- a free-standing (100) film of 12 cation layers cut from polar orthorhombic (Pmn21) HfO2, indexed on a 3.4 × 5.1 × 3.8 Å cell, bare: PBEsol on r2SCAN+rVV10 geometries (remark: not checked against measurements) surface energy (mean of both faces) 1.84 J/m2, energy relative to the bulk monoclinic (P21/c) phase 487.6 meV per cation, energy of the crystal that it was cut from relative to the bulk monoclinic (P21/c) phase 115.1 meV per cation, magnitude of the difference between its faces' vacuum levels 0.01 eV
- free-standing cubic (P-43m) ZrO2(111) slab with 3 cation layers, uncovered surfaces, symmetry kept fixed: PBEsol on r2SCAN+rVV10 geometries (remark: not checked against measurements; keeps its phase only while its symmetry is held) surface energy (mean of both faces) 1.13 J/m2, energy relative to the bulk monoclinic (P21/c) phase 631.4 meV per cation, magnitude of the difference between its faces' vacuum levels 0.05 eV
- free-standing Hf0.5Zr0.5O2 slab (parent phase: monoclinic P21/c, orientation: (011), cation layers: 10), Hf and Zr alternating from plane to plane, clean and uncapped: PBEsol on r2SCAN+rVV10 geometries (remark: not checked against measurements) surface energy (mean of both faces) 1.56 J/m2, energy relative to the bulk monoclinic (P21/c) phase 366.0 meV per cation, magnitude of the difference between its faces' vacuum levels 0.01 eV
- freestanding (001)-oriented brookite (Pbca) TiO2 film 6 cation layers thick, indices based on a 9.2 × 5.4 × 5.1 Å unit cell, -2% in-plane biaxial strain, no adsorbates: one-shot HSE06 on r2SCAN+rVV10 orbitals and geometries (remark: not checked against measurements) surface energy (mean of both faces, relative to the equally strained crystal) 1.06 J/m2